compound; functional; calculated VBM–CBM gap [eV]
elpasolite Cs2KGaF6; mBJ; 9.32